First-principles data

Within r²SCAN, ordered Ga₀.₅Al₀.₅N (space group P3m1, no. 156) is found to have a lattice thermal conductivity along the most conductive direction at 300 K (BTE, r2SCAN) of 213.18 W/(m·K).
Cu15 Rh2 Sr2 (space group R3̄m, no. 166) was studied in r²SCAN, where its bulk modulus K equals 111 GPa.
Mg5 Sc4 (space group I4/mmm, no. 139) was studied in r²SCAN, where its cell volume per atom equals 23.6 Å³ per atom.
The (111̄) facet of Sr₂YNbO₆ (strontium yttrium niobate) (space group P2₁/c, no. 14) was studied in r2SCAN+rVV10, where its specific surface energy equals 1.34 J/m².
As1 Ba1 F1 Zn1 (space group P4/nmm, no. 129) was studied in DD-r2SCANH with spin-orbit coupling, where its offset of the lowest direct gap above the band gap computed with DD-r²SCANH equals 0.00 eV.
Within r²SCAN, scheelite-type CaMoO4 (space group I41/a) is found to have a lattice thermal conductivity along the most conductive direction at 300 K (BTE, r2SCAN) of 3.60 W/(m·K).
Ge1 Os1 (space group P2₁3, no. 198) was studied in r²SCAN, where its lattice thermal conductivity along the most conductive direction at 300 K (BTE, r2SCAN) equals 9.03 W/(m·K).
Hg1 Te1 Y2 (space group Cmcm, no. 63) was studied in Eliashberg theory (on r2SCAN's linear response, with PBEsol's spin-orbit correction), where its λ⟨ω²⟩ (r2SCAN, with any SOC correction) equals 59 meV² and its ωln equals 8.7 meV.
YFeSi (space group P4/nmm) was studied in revTPSS, where its cell volume per atom equals 17.2 Å³ per atom.
Ga1 Ge1 Se1 (space group R3̄m, no. 166) was studied in TASK, where its calculated direct–fundamental bandgap difference (TASK) equals 0.00 eV.
Within r²SCAN, LaNiCuSn2 (space group P4/nmm) is found to have a cell volume per atom of 20.8 Å³ per atom.
ZrSnO3 (space group R-3) was studied in perturbation theory (r2SCAN), where its ε_inf specified in the AMSET settings equals 4.6.